Computed values

Compound & Symmetry & Functional & Energy above hull [meV/atom] & Cohesive energy [eV/atom] & Density [g/cm³] \\
\hline
BaS2F10 & C2/c & r2SCAN+rVV10 & 84 & 3.62 & 3.51 \\